DFT results

Co/Al(111) (single adatom, 1.5% biaxial compression) by RPBE (remark: not checked against measurements; the adatom is metastable, as it's lower once it enters or rearranges the surface; functionals disagree on its spin) -> surface migration energy by the hopping mechanism, easiest direction 0.053 eV
a-LaAlO₃, one H2 molecule, at one cell's bottleneck, in a ring of 2 Al, 4 La and 6 O atoms, centred 1.61 Å from the nearest atom of the undisturbed glass, closest contact H to O 1.61 Å, at the transition state by r2SCAN+rVV10 (remark: a learned potential made the glass; bonds of the glass change; for the intact gas, which may also react with the glass) -> highest harmonic vibrational wavenumber of the guest in the rigid glass 3620 cm⁻¹, 2nd highest harmonic frequency of the guest (host atoms fixed) 1350 cm⁻¹, rigid-host harmonic frequency ω of guest mode 3 (in descending order of frequency) 970 cm⁻¹, ω_harm of the guest (4th highest mode, fixed host) 810 cm⁻¹, ω_harm of the guest (5th highest mode, fixed host) 660 cm⁻¹
first transition state in the aqueous cleavage of the Si-O bond of SiF3-OGa(OH)2(H2O) (a cluster model of a silicate of Ga) by HF with H3O⁺, 3 further explicit waters, etchant at 1 mol/L, its parts already together, associative path; at this point: Si-F forms by ωB97M-V/SMD//B3LYP-D4 -> Wiberg bond index (WBI) for the Si-O bond to the departing group 0.88, charge of the central Si in Knizia's intrinsic atomic orbital scheme 2.05 e, partial charge on the leaving oxygen from intrinsic atomic orbital analysis -1.01 e, Wiberg bond order of the Si–F bond being formed 0.19
beta-silicon nitride in P6₃/m, complex formed by a Mg-on-Si substitution and a Ti-on-Si substitution, M_tot = 1 μ_B at q = -1, M_tot = 0 μ_B at q = -2 by HSE -> (−/2−) double acceptor level above the valence band 1.32 eV, (−/2−) double acceptor level below the conduction band 4.45 eV
OCH₃-functionalized (101) face of α-cristobalite SiO₂ (4.9 groups/nm²), band of the Si-O stretch of O bonded to C and Si (mixed with the O-C stretch of CH3 bonded to O; motion of the slab's own bonds; 8 modes per cell), slab model with a cell area of 1.6 nm² by GGA-PBEsol -> mean bond length ⟨r⟩ of the stretching bonds 1.627 angstrom
nitrogen dangling bond with two Si neighbours and one Ga neighbour plus an added F atom, near the interface of Si₃N₄ grown on the polar faces of GaN, depth 1.4 Å in a-Si₃N₄ from interface 1 with the Ga face (0001) of GaN by HSE (remark: one site in one model; the site was built around H, so may be tight; a lower structure may be missing; not checked against measurements) -> passivation reaction energy relative to F₂ molecules, with the Fermi level at GaN midgap (negative if exothermic) -0.44 eV, defect passivation reaction energy from HF evolving 1/2 H₂, exothermic negative, E_F at midgap of GaN 2.46 eV
Ru(GeCl₃)₂(CO)₄(s), molecular crystal, space group P21/c, Z = 2 in the primitive cell by rev-vdW-DF2 (remark: this method missed its lab check on differences between like compounds; probably too high, as the crystal has no thermal expansion or disorder; a very soft mode may overstate the entropy and pressure) -> subl. entropy (298 K, 1 bar) 246 J/(mol K)
bare monoclinic HfO2(-111), band of the Si-O stretch of O bonded to two Hf and Si (one mode per cell) at the reacting site after the step SiCl4 → SiCl3* + Cl*, 1.3 nm² cell by r2SCAN+rVV10 (remark: such values missed their lab check in r2SCAN+rVV10; the product may have lower forms) -> harmonic vibrational frequency 971 cm⁻¹
C₂H₂(a) → 2 CH(a) over Ir(100) by rev-vdW-DF2 -> TS bond distance of the cleaving C–C bond 2.02 angstrom, magnitude of the TS imaginary frequency with the slab atoms held fixed 512 cm⁻¹, net Bader charge of the adsorbate at the transition state -0.48 e, zero-point energy contribution to the forward activation barrier -0.08 eV
platinum dialuminide (PtAl₂) in Fm-3m, V_Pt–O complex, O adjacent to 3 Al by PBEsol on rescaled r2SCAN geometries (remark: not checked against measurements; the lowest interstitial has a host atom off its site, which may take a high barrier to reach; in the undisturbed crystal it would dissolve less, bind to vacancies more strongly and perhaps move faster) -> ZPE-uncorrected E_bind(O_i–vacancy) with attraction taken as positive 1.55 eV, zero-point-corrected vacancy binding energy E_bind of interstitial O (ZPE from r2SCAN, positive when binding is favorable) 1.55 eV
amorphous In-Ga-Zn-O (In:Ga:Zn = 3:2:1), O atom (bonded to 2 In, 1 Ga and 1 Zn; 3.01 Å from the defect) at an O vacancy holding one H (charge -1; as H on metal; the missing O was bonded to 2 In and 1 Ga; nearest metals Ga at 1.7 Å, In at 1.8 Å, In at 2.2 Å, Ga at 3.1 Å and Ga at 3.4 Å) by r²SCAN (remark: not checked against measurements; a learned potential made the glass; it may ionize in a larger cell; metals trap two of the electrons, and in HSE06 such forms are almost never as stable as charge +1; without the cell's charged background, about 0.2 eV higher per unit of positive charge; with the core hole its sign may differ) -> O 1s binding energy shift in the initial-state approximation, relative to the O mean in the pristine film 0.32 eV, initial-state ΔBE(O 1s) vs. the same atom without the defect 0.00 eV
nickel monosilicide (NiSi) in Pnma, diffusion of interstitial O, at the top of the highest barrier on the 3D diffusion pathway, 1 Si and 2 Ni neighboring O by r²SCAN -> d_min(O-Si) 1.66 angstrom, d_min(O-Ni) 1.89 angstrom, d(O–nearest ideal Si site) 1.15 angstrom, O hop length 0.92 angstrom
the aqueous cleavage of the Si-N bond of Si(CH2SiH3)(OH)2-NHSiH3 (a cluster model of SiCN) by F⁻ with NH4⁺, 3 further explicit waters, etchant at 1 mol/L, its parts already together, associative path by PBE0-D3(BJ)/SMD//B3LYP-D4 (remark: this method missed its lab check; the change with temperature is unreliable; ωB97M-V's Si-N barriers are far below those from measured etch rates) -> log10 of the Eyring rate constant per bond (s⁻¹) at 80 °C and 1 M preassociated etchant 3.2
N_O point defect close to the interface of amorphous HfO₂ on amorphous InGa₃Zn₂O₈, at a depth of 0.1 Å in amorphous InGa₃Zn₂O₈ from interface 1, with 2 Hf and 1 In nearest neighbors by r²SCAN (remark: one site in one model; one charge is only metastable; the glass itself may hold the carrier; includes a wider rearrangement of the stack; not converged with the cell's size; its depth differs with its charge; the same calculation in HSE06 missed its lab check) -> +2/+1 CTL referenced to the VBM of amorphous InGa₃Zn₂O₈ 2.45 eV, +1/0 CTL referenced to the VBM of amorphous InGa₃Zn₂O₈ 2.39 eV
3C-silicon carbide in F-43m, antisite Si on the C sublattice, M_tot = 1 μ_B at q = +1, M_tot = 0 μ_B at q = 0 by DD-r2SCAN (remark: such values missed their lab check) -> reorganisation energy λ for q = +1, starting at the q = 0 equilibrium geometry 0.30 eV, Huang–Rhys factor on the q = +1 potential energy surface, starting from the q = 0 structure 4.2, effective vibrational energy ħΩ of the charge +1 state along the +1/0 configuration coordinate 64 meV, reorganisation energy λ for q = 0, starting at the q = +1 equilibrium geometry 0.38 eV, Huang–Rhys factor on the q = 0 potential energy surface, starting from the q = +1 structure 4.8, effective vibrational energy ħΩ of the charge 0 state along the +1/0 configuration coordinate 73 meV
cubic strontium titanate in Pm-3m, Bi-on-Sr substitution by r2SCAN with HSE06 band edges + a hydrogenic model with r2SCAN's band mass (remark: spin-orbit coupling matters here, and is left out; the host's gap is unsure) -> (+/0) donor level above the valence band 3.33 eV, (+/0) donor level below the conduction band 0.00 eV